First-principles data

crystal & symmetry & functional & calculated least direct gap with spin-orbit coupling [eV] \\
\hline
orthorhombic Ag2CuTaS4 (silver copper tantalum sulfide) & Pmn21, No. 31 & r2SCAN & 1.65 \\